Calculated properties

Crystal  Symmetry  Method  Density of states within about 0.4 eV of the Fermi energy [states/eV per atom]  Energy of mixing ΔE_mix (reference states: VSi2 and VGe2, both in space group P6222) [meV per atom]
V3Si4Ge2  C2  PBEsol  0.488  25.33